Simulation summary

Formula  Symmetry  Case  Method  Remark  E_f [eV]
HfTa2NbC3  R3m  neutral Ta vacancy (6-fold site), 28-atom cell, from the pure elements  PET-OMAD-S (machine-learned potential)  -  6.5
Fe2CoAl  P4/mmm  neutral Fe vacancy, 32-atom cell, from the pure elements  DFT-PBE  -  1.7
ZrTi3O8  Pm, #6  neutral missing O atom (site 8 of 8), 24-atom simulation cell, with respect to the elemental phases  DFT-r2SCAN  doubtful: it includes the strain energy of another functional's geometry  6.0
rutile FeF2  P4_2/mnm, #136  neutral missing F atom, 24-atom simulation cell, F-rich chemical potentials  DFT-PBEsol  -  5.1
Ga2SbAs  P-4m2, #115  neutral Sb-on-As antisite (site 1 of 2), 24-atom simulation cell, with respect to the elemental phases  PET-OMat-S (machine-learned potential)  -  0.4
HfTi3N4  R-3m  neutral Ti vacancy (site 2 of 2), 32-atom cell, from the pure elements  PET-OMAD-S (machine-learned potential)  -  3.8
GeSi2  Imm2, #44  neutral interstitial H, 30-atom simulation cell, Si-rich chemical potentials  DFT-PBE  doubtful: it includes the strain energy of another functional's geometry  1.6
Ga8Te3Se3S2  P3m1  neutral Se vacancy (site 2 of 3), 48-atom cell, from the pure elements  PET-OMat-S+D3(BJ) (machine-learned potential)  -  3.0